1. hydrogen-free a-SiOC containing 9 at.% carbon (Si₄₂C₁₀O₆₄ cell), reaction Si-C + CH3OH → Si-OCH3 + H-C of one molecule with one Si-C bond, at one 1.94 Å bond picked for a low transition state, with the attacked Si bonded to 3 O and 1 C, and the leaving C to 4 Si at angles of 106°, 110° and 114° to the bond, at the transition state: r2SCAN+rVV10 (remark: the glass is a bond-switching model) imaginary normal-mode frequency with the remainder of the glass matrix immobilized 179 cm^-1, Si···C separation of the attacked centre and the leaving atom 2.90 angstrom, Si(attacked)–O(molecule) distance 1.76 angstrom, r(O_mol···H_transferred) 1.00 angstrom, distance of the transferred hydrogen atom from the leaving carbon atom 1.95 angstrom